Calculated properties

Calculations on the (100) surface of Rb2ZnGeTe4 [I-42m] with DFT-r2SCAN yield a specific surface energy of 0.2 J/m^2.
Calculations on Sr2MnAs2 [Cmc2_1, No. 36] with r2SCAN+rVV10 yield a crystallographic density Dx of 4.59 g/cc, a formation energy ΔEcp relative to the most competing phases of 30 meV atom⁻¹ and an energy of cohesion of 3.85 eV/atom.
Calculations on a (010)-oriented surface of Hf2Cu2Ga3 [Cmmm, No. 65] with DFT-r2SCAN (remark: on (010), with the saddle 0.39 eV below the gas) yield a r2SCAN NH3(g) dissociative chemisorption barrier of 0.00 eV.
Calculations on a (0001)-oriented surface of Ba8Ta7O24 [P3m1, No. 156] with RPBE yield an Ead of C using RPBE of 6.41 eV.